First-principles data

With transition-state theory on PBE0-D3(BJ), we obtain for the gas-phase reaction ZrCp2Me2 + NH3 → ZrCp2Me(NH2) + CH4 (remark: not checked against measurements; the barrier from the reactants' complex may be much higher) a log10 of the pseudo-first-order rate constant in s⁻¹ at 100 Pa of co-reactant and 200 °C of -5.4, a log10 of the pseudo-first-order rate constant in s⁻¹ at 100 Pa of co-reactant and 300 °C of -4.2 and a log10 of the pseudo-first-order rate constant in s⁻¹ at 100 Pa of co-reactant and 400 °C of -3.2.
Calculations on the aqueous-phase hydrolysis of the Si-O linkage by water in the Si(OH)2F-OSi(OH)3 cluster representing SiO2 (+3 explicit H2O, pure H2O, associative) with ωB97M-V/SMD//B3LYP-D4 (remark: this method missed its lab check; in ωB97M-V/SMD it lies below a neighboring minimum, so is no barrier from that side) yield a ΔG‡(TS2, H transfer) measured from the separated reactants at 25 °C of 41.7 kJ/mol and a free energy of the third activated complex (H transfer) relative to the sum of the individual reactant free energies at 25 °C of 48.1 kJ/mol.
Calculations on a Ga atom (neighbours O at 1.81, 1.85 and 1.90 Å; H at 1.62 Å; nearest metal Zn at 3.00 Å; 1.62 Å from the defect) at an O vacancy holding one H (charge 0; as H on metal; the missing O was bonded to 2 Ga and 1 Zn; nearest metals Zn at 1.8 Å, Ga at 1.9 Å, Ga at 2.1 Å, Zn at 3.4 Å and Ga at 3.5 Å) in amorphous Ga-Zn-O with Ga:Zn = 1:1 with HSE06 on r²SCAN geometries (remark: not checked against measurements; a learned potential made the glass; this method's Ga and In couplings were 30 to 70% too small in two measured radicals; the isotropic part lacks core polarization; this form is never the stable one in HSE06) yield an isotropic hyperfine parameter for ⁶⁹Ga of 414 MHz, a smallest-magnitude principal value of the ⁶⁹Ga hyperfine tensor of 395 MHz, a gallium-69 principal hyperfine parameter A of intermediate magnitude of 396 MHz and a principal ⁶⁹Ga HFCC (largest in magnitude) of 451 MHz.
Calculations on La on Zr's site in HfZrO4 (Pc) (polar orthorhombic phase, Hf and Zr in alternate (001) planes, charge +1, spin 1, about C1 symmetry, nucleus: La with 8 O at 2.29 to 3.00 Å, part of the defect, 4.72 Å from the atom with the most spin) with r²SCAN on HSE06 geometries (remark: a lower, rearranged state exists; the defect's images may have set the spin's place; the isotropic part lacks core polarization) yield an A_iso(¹³⁹La) of 76.3 MHz and a lanthanum-139 axial hyperfine parameter b (with A∥ = a + 2b) of 22.7 MHz.
With one-shot HSE06 on r²SCAN+rVV10 orbitals and geometries, we obtain for a slab model of the monoclinic HfO2 (001) surface (P21/c, free-standing, 6 cation layers) (each face with 1 extra O in peroxide form per 26 Å² surface cell) (remark: not checked against measurements; the k-mesh can miss a band edge) an E_vac − E_VBM averaged over both surfaces of 8.16 eV, a χ (mean of both faces) of 2.98 eV and a computed E_gap (counting any surface states) of 5.2 eV.
Calculations on the gas-phase dissociation WClBr3 → WClBr2 + Br with CCSD(T)//ωB97X-D3(BJ) (remark: not checked against measurements) yield a bond dissociation energy (BDE) at 0 K of 3.17 eV.
With HSE06 on r²SCAN+rVV10 geometries, we obtain for the 180° domain wall on (21-30) in wurtzite SiC (an IDB* with a kink every 2½ cells, whose step moves those kinks, at +4% biaxial strain across the polar axis) (remark: not checked against measurements; small changes of the gap are unreliable) a computed E_gap (of a single domain, on the supercell's k-mesh) of 3.3 eV, a computed E_gap (with the walls, on the supercell's k-mesh) of 3.2 eV, a valence-band edge shift with respect to the single domain of 0.09 eV and a conduction-band edge shift relative to a single domain of -0.01 eV.
With r²SCAN on r²SCAN+rVV10 geometries, we obtain for Si in place of Al paired with C in place of N at the 180° domain wall on (21-30) in wurtzite AlN (an IDB* with a kink every 2½ cells, whose step moves those kinks, charge 0, defect at (0.333, 0.667, 0) and (0.333, 0.667, -0.5) of the non-polar parent's cell, one defect per 82 Å² of wall) (remark: not checked against measurements) an easier-direction activation barrier for a domain-wall step across the defect of 0.506 eV, an energy barrier for the domain wall to step through the defect in the harder direction of 1.237 eV, an overall DW propagation barrier across the defect site (easier direction) of 1.208 eV, a maximum cumulative energy rise as the domain wall passes the defect, harder direction of 2.038 eV and a pristine-wall migration barrier for the same area of wall of 1.027 eV.
Calculations on the nitrogen–antimony complex (N_O–Sb_Sn) in rutile O2Sn (charge 0, atom: Sb with 1 N at 1.96 Å and 5 O at 2.03 Å, part of the defect) with r²SCAN ΔSCF (remark: such values missed their lab check, which had only other elements) yield a Sb 3d XPS chemical shift vs. Sb on the Sn site (q = +1) of -0.86 eV, an initial-state component of the Sb 3d XPS chemical shift, referenced to antimony substituting for tin in the +1 charge state of -0.80 eV and a final-state relaxation contribution to the Sb 3d BE shift (reference: Sb on the Sn sublattice at charge +1) of -0.06 eV.
Calculations on the reaction MoH2Cp2* → MoHCp2* + H* on Mo(110) precovered with 1.7 (Cp) per nm² (surface cell area 1.75 nm²) with rev-vdW-DF2 yield a breaking Mo-H bond distance at the TS of 2.35 angstrom, an abs(ν_imag) at the TS, rigid slab of 496 cm⁻¹, a transition-state net Bader charge of the adsorbate of -1.79 e and a zero-point energy correction to the forward activation energy of -0.04 eV.
With HSE06 (relaxed in HSE06), we obtain for amorphous indium zinc oxide (In:Zn = 2:1 in atomic ratio) with interstitial hydrogen (168-atom supercell, sample 2) (remark: a learned potential made the glass; not checked against measurements; the RPA puts such levels lower in energy) a position of the (+1/-1) defect level below the bottom of the conduction band (energetically most favourable site for each charge, hydride centres only at -1) of -1.24 eV and a thermodynamic (+1/-1) level measured downwards from the conduction band minimum, with the site optimized separately for each charge state of -0.84 eV.
With r2SCAN, we obtain for CuAl2 (θ phase) (211) twin boundary with P on Cu sites (one segregated atom for every 0.74 nm² of boundary) (remark: not checked against measurements) a ΔE_seg for the lowest-energy segregation site, bulk CuAl2 substitutional reference (negative = attractive) of -0.21 eV.